Calculated properties

Within PBEsol+DMFT, S6SnTaV in Cm is found to have a largest long-lived d-shell local moment in the paramagnetic state of 1.739 μB and a maximum equal-time d-shell moment of 2.267 μB.
Experimentally, unstrained FeNiPt2 (ferronickelplatinum, P4/mmm) has a = 3.871, c = 3.635 Å and a density of 15.39 g/cm³ (calculated from X-ray cell). FeNiPt2 in P4/mmm (-0.75% equibiaxial strain in (001)) was studied in r2SCAN, where its lattice constant a equals 3.826 Å, its unit-cell edge length c equals 3.672 Å, its theoretical density equals 15.59 g cm⁻³, its average distance from each atom to its closest neighbor equals 2.652 Å, its min. Ni–1NN distance equals 2.652 Å and its maximum distance from Ni to its first-shell neighbors equals 2.705 Å.
Within HSE06, Cr2NiO6Ti in R3 is found to have an enthalpy of formation of -2.43 eV atom⁻¹.
N2Sc3Sn2Ti in P3m1 was studied in SevenNet-l3i5 (machine-learned potential), where its bulk modulus B equals 115 GPa.